First-principles data

According to r2SCAN+rVV10, P-6m2 WC(11-20) on Fm-3m Rh(111), fit 4 has a work of separation W_sep of 5.12 J/m², a shortest interatomic distance across the interface of 1.99 Å and a Φ(WC) − Φ(Rh) of -0.516 eV.
According to r2SCAN+rVV10 with HSE06 band edges, a SrTiO₃(110)/SiGe(110) junction has a VBM of SrTiO₃ relative to SiGe of -3.26 eV and a CBM of SrTiO₃ relative to SiGe of -0.930 eV.
At the r2SCAN+rVV10 level, BeO(0001)A grown on LiO(0001) shows a work of separation W_sep of 1.59 J/m², a shortest interatomic distance across the interface of 1.84 Å and an interface dipole Δ of 1.47 eV.
At the HSE06 with spin–orbit coupling level, the AlGaAs (Al fraction 0.8125)/MgS interface on GaAs(110) (remark: this method failed a lab check: barrier for electrons) shows a CBM of MgS relative to Al₀.₈₁₂₅Ga₀.₁₈₇₅As of 0.126 eV.
At the r²SCAN level, V5B6 (Pmma) shows an incompressibility of 290 GPa.
At the r2SCAN+rVV10 level, TaS₂(0001) grown on Zn(0001) shows a work of separation W_sep of 0.845 J/m², a shortest interatomic distance across the interface of 2.45 Å and a Φ(TaS₂) − Φ(Zn) of 1.88 eV.
At the r2SCAN+rVV10 level, KYS₂(101̄4) grown on RbErS₂(101̄4) shows a work of separation W_sep of 1.06 J/m², a shortest interatomic distance across the interface of 2.75 Å and an interface dipole Δ of 0.184 eV.
According to r2SCAN+rVV10, GeS(100) grown on Ag₄SiO₄(101) has a work of separation W_sep of 0.969 J/m², a shortest interatomic distance across the interface of 1.91 Å and an interface dipole Δ of -0.120 eV.
At the r²SCAN level, In₂OSc₆ (P3̄m1) shows an energy released on reaction with solid magnesium of 0.00 eV per Mg atom and a first-step magnesium uptake by weight of starting material of 0.0 %.
At the r2SCAN+rVV10 with HSE06 band edges level, the SiH/BiOBr vdW heterojunction (remark: this method failed a lab check: barrier for holes) shows a VBM of BiOBr relative to SiH of -2.38 eV.
At the r2SCAN+rVV10 with HSE06 band edges level, P41212 SiO2(001) on P-1 HfZrO4(001) [baddeleyite (001)], fit 2 shows a VBM of SiO₂ relative to HfZrO₄ of -1.09 eV and a CBM of SiO₂ relative to HfZrO₄ of 1.10 eV.
According to r2SCAN+rVV10 with HSE06 band edges, a Ba₂MgWO₆(100)/Ba₃TiS₅(001) junction has a VBM of Ba₂MgWO₆ relative to Ba₃TiS₅ of -1.67 eV and a CBM of Ba₂MgWO₆ relative to Ba₃TiS₅ of 0.418 eV.